First-principles data

According to DFT-PBEsol, WSi2 [Fm-3m] (remark: doubtful: it includes the strain energy of another functional's geometry) has an energy relative to the MoSi2 type structure of 926.2 meV/atom.